Simulation summary

r²SCAN run on amorphous In-Ga-O with In:Ga = 1:5, O atom (bonded to 3 Ga; 2.96 Å from the defect) at an O vacancy (charge +2; the missing O was bonded to 1 In and 2 Ga; nearest metals Ga at 2.2 Å, Ga at 2.4 Å, Ga at 2.8 Å, Ga at 2.8 Å and In at 2.9 Å) (remark: such values missed their lab check; a learned potential made the glass) finished: ¹⁷O C_Q = 4.25 MHz, asymmetry η_Q of the quadrupole coupling tensor = 0.25
LAK on r²SCAN geometries run on non-crystalline In–Ga–Zn oxide with [In]:[Ga]:[Zn] = 2:1:2, O atom (bonded to 1 Ga and 3 Zn; 2.81 Å from the defect) at an O vacancy holding one H (charge +1; as H on metal; the missing O was bonded to 1 In, 1 Ga and 1 Zn; nearest metals Ga at 1.9 Å, Zn at 2.2 Å, Zn at 2.7 Å, In at 3.0 Å and Ga at 3.7 Å) (remark: such values missed their lab check; a learned potential made the glass) finished: ¹⁷O C_Q = 3.98 MHz
HSE06 on r²SCAN geometries run on amorphous Ga-Zn-O with Ga:Zn = 2:1, O atom (bonded to 1 Ga and 2 Zn; 3.91 Å from the defect) at an O vacancy holding one H (charge +1; as H on metal; the missing O was bonded to 2 Ga and 1 Zn; nearest metals Ga at 1.7 Å, Zn at 3.0 Å, Ga at 3.0 Å, Ga at 3.2 Å and Ga at 3.5 Å) (remark: such values missed their lab check; a learned potential made the glass; includes a lasting rearrangement of the glass; the sign means little, as η is near 1) finished: ¹⁷O C_Q = 4.12 MHz
r²SCAN run on amorphous In-Ga-Zn oxide (In:Ga:Zn = 2:1:3), O atom (bonded to 2 In and 2 Zn; to 2 In and 1 Zn without the defect; 2.64 Å from the defect) at an O vacancy holding two H (charge 0; as two H on metals; the missing O was bonded to 4 In; nearest metals In at 2.2 Å, In at 2.3 Å, In at 2.4 Å, In at 2.8 Å and Zn at 3.0 Å) (remark: such values missed their lab check; a learned potential made the glass) finished: ¹⁷O C_Q = -1.73 MHz, asymmetry η_Q of the quadrupole coupling tensor = 0.55
HSE06 on r²SCAN geometries run on amorphous InGaZnO₄ cooled from the melt at 3 K/ps, O atom (bonded to 1 In, 1 Ga and 1 Zn; 2.51 Å from the defect) at an O vacancy holding one H (charge -1; as H on metal; the missing O was bonded to 1 In, 1 Ga and 1 Zn; nearest metals Ga at 1.6 Å, In at 1.9 Å, Zn at 1.9 Å, Ga at 3.2 Å and In at 3.5 Å) (remark: such values missed their lab check; a learned potential made the glass; metals trap two of the electrons, and in HSE06 such forms are almost never as stable as charge +1; includes a lasting rearrangement of the glass; the sign means little, as η is near 1) finished: ¹⁷O C_Q = -3.57 MHz
LAK on r²SCAN geometries run on amorphous In-Ga-Zn oxide (In:Ga:Zn = 1:4:1), O atom (bonded to 1 Ga and 2 Zn at 1.78 to 2.02 Å), defect-free, quenched sample 5 (remark: such values missed their lab check; a learned potential made the glass) finished: ¹⁷O C_Q = 4.96 MHz
LAK on r²SCAN geometries run on amorphous In-Ga-O with In:Ga = 2:1, O atom (bonded to 1 In and 2 Ga at 1.88 to 2.22 Å), sample 7, generated by quenching, no defect introduced (remark: such values missed their lab check; a learned potential made the glass) finished: ¹⁷O C_Q = 2.69 MHz
LAK on r²SCAN geometries run on non-crystalline In–Ga–Zn oxide with [In]:[Ga]:[Zn] = 2:3:1, O atom (bonded to 1 In, 2 Ga and 1 Zn at 1.88 to 2.32 Å), sample 8, generated by quenching, no defect introduced (remark: such values missed their lab check; a learned potential made the glass) finished: ¹⁷O C_Q = 2.30 MHz